{"formula": "TaP", "sg": "I41md", "case": "free-standing 0.65 nm thick (112) film, 6 atomic layers, unlike faces with the top one Ta-terminated, 300 K, current along [1-10]", "xc": "PBEsol on rescaled r²SCAN geometries", "remark": "not checked against measurements; functionals differ widely on its moments", "ballistic conductance per width (Fermi level shifted by -0.2 eV) [G₀/nm]": 3.24, "ballistic conductance per width (Fermi level shifted by -0.1 eV) [G₀/nm]": 3.94, "ballistic conductance per width (Fermi level shifted by +0.1 eV) [G₀/nm]": 3.64, "ballistic conductance per width (Fermi level shifted by +0.2 eV) [G₀/nm]": 3.71}
{"formula": "near-interface Ga dangling bond with three N back-bonds at SiO2 on both polar faces of Al0.25Ga0.75N", "case": "0.6 Å into the Al0.25Ga0.75N from interface 1, the metal face, (0001), of Al0.25Ga0.75N against SiO2, total charge 0, reaction: Ga• + HF → Ga-F + H", "xc": "LC-ωPBE", "remark": "one path at one site in one model; the released atom ends up bonded, not free; an end point may not be fully relaxed; more than one step, with one saddle converged; no saddle lies above both ends; not checked against measurements", "energy of the transition state relative to the neutral dangling bond alone and HF in the gas [eV]": -0.46}
{"formula": "In at the coincidence boundary between Cu (111) and Ru (0001)", "case": "0.72 nm² of interface per solute atom, supercell with 13:12 surface cells, rotation angle 16.1°, in-plane strains in Ru of -2.7% and -2.7%", "xc": "r2SCAN meta-GGA", "remark": "not checked against measurements; an idealized interface, with no sites tried inside the Ru", "segregation energy from a substitutional site in bulk Cu (negative if bound) (most stable site) [eV]": -0.28}
{"formula": "HfO2", "sg": "Pca21", "case": "C on O's site, charge -1, spin 1/2, on the O site with 4 Hf at a mean 2.18 Å, about C1 symmetry, nucleus: Hf with 6 O at 2.09 to 2.31 Å and 1 C at 2.21 Å, 2.21 Å from the atom with the most spin", "xc": "HSE06 hybrid DFT", "remark": "the electron may be partly the host's own; the isotropic part lacks core polarization", "principal ¹⁷⁷Hf hyperfine value (smallest in size) [MHz]": 70.8, "principal ¹⁷⁷Hf hyperfine value (middle in size) [MHz]": 72.0, "principal ¹⁷⁷Hf hyperfine value (largest in size) [MHz]": 106}
{"formula": "TiN (100), bare", "case": "bis(tert-butylimido)bis(dimethylamido)molybdenum adsorbed on a full inhibitor layer of ethanol (bound by EtOH → C2H5O* + ½ H2; 6.7 per nm²), less one molecule per cell,, 1.78 nm² supercell, gas pressure 10 Pa", "xc": "transition-state theory on rev-vdW-DF2//r²SCAN+rVV10", "remark": "not checked against measurements; with estimated vibrations", "log10 of the equilibrium fractional coverage by the intact molecule, ignoring reactions (250 °C)": -11.3}
{"formula": "cubic BiNb3", "sg": "Pm-3n, no. 223", "case": "r2SCAN-relaxed structure", "xc": "r²SCAN + spin-orbit coupling", "mean Fermi velocity [×10⁵ m/s]": 3.18}
{"formula": "bare Ru(0001) surface", "case": "reaction [C7H5O]* + Ru(tmm)(CO)3 → [C7H5O]Ru(tmm)(CO)2* + CO (Ru(tmm)(CO)3 = tricarbonyl(trimethylenemethane)ruthenium) at a full inhibitor layer of benzaldehyde (bound by benzaldehyde → C7H5O* + ½ H2; 2.5 per nm²), less one molecule per cell,, A = 1.57 nm² per cell", "xc": "r²SCAN+rVV10", "remark": "not checked against measurements", "transition-state energy (relative to the separated reactants) [eV]": 0.93, "activation barrier (from the adsorbed state) [eV]": 1.74, "reaction energy (from the separated reactants to the adsorbed products) [eV]": -1.14, "reaction energy (from the separated reactants to the separated products) [eV]": 0.81}
{"formula": "the aqueous cleavage of the Si-Ge bond of SiH2(GeH3)-GeH3 (a cluster model of SiGe) by water (helped by H3PO4)", "case": "3 further explicit waters, etchant at 1 mol/L, direct path with no adduct", "xc": "r²SCAN-D4/SMD//B3LYP-D4", "remark": "this method missed its lab check; the change with temperature is unreliable; ωB97M-V's barriers for Ge and SiGe are far above those from measured etch rates", "log10 of the Eyring rate per bond in s⁻¹ (80 °C, 1 mol/L of etchant)": -8.1, "log10 of the Eyring rate per bond in s⁻¹ (160 °C, 1 mol/L of etchant)": -6.0}
{"formula": "tetragonal Hf3Sb", "sg": "I-4, no. 82", "case": "r2SCAN-relaxed structure", "xc": "DFT (PBEsol)", "product ρλ of resistivity and mean free path (constant mean free path, along a) [×10⁻¹⁶ Ω m²]": 53.3, "product ρλ of resistivity and mean free path (constant mean free path, along c) [×10⁻¹⁶ Ω m²]": 33.4, "product ρλ of resistivity and mean free path (constant mean free path, from the conductivity's mean over directions) [×10⁻¹⁶ Ω m²]": 44.5}
{"formula": "amorphous indium-zinc oxide (1:5 In:Zn)", "case": "O atom (bonded to 2 In and 2 Zn; 2.61 Å from the defect) at an O vacancy (charge 0; the missing O was bonded to 3 In and 2 Zn; nearest metals In at 1.5 Å, Zn at 2.2 Å, Zn at 2.3 Å, In at 2.6 Å and In at 2.6 Å)", "xc": "HSE06 on r²SCAN geometries", "remark": "such values missed their lab check; a learned potential made the glass; the sign means little, as η is near 1", "quadrupole coupling C_Q of ¹⁷O [MHz]": 2.83}
{"formula": "single-crystal rhodium with (111) surface orientation", "xc": "RPBE", "work function [eV]": 4.95}
{"formula": "hydroxylated (-111) surface of monoclinic ZrO2 with 4.5 bridging OH groups per nm²", "case": "O atom (in CH3O3S; bonded to S, and to Zr of the surface; one of 2 alike) of reacted MeSO3H (split into CH3O3S (on Zr) and H (on O)), surface coverage 0.75 nm⁻²", "xc": "HSE06 ΔSCF on r²SCAN+rVV10 geometries", "remark": "not checked against measurements; other products may be lower", "core-level O 1s binding-energy shift (relative to O bonded to S in gaseous MeSO3H) [eV]": -1.34}